InLuO8Ta2 in Cm, no. 8 by DFT-r2SCAN -> mean distance from the Ta site to its 6 nearest neighbours 2.013 Å
CaLaZnTaO6 in Cm by DFT-PBEsol -> mean distance from the Ta site to its 6 nearest neighbours 1.981 Å
S4TaZr in Cm, no. 8 by r²SCAN+D3(BJ) -> mean distance from the Ta site to its 6 nearest neighbours 2.480 Å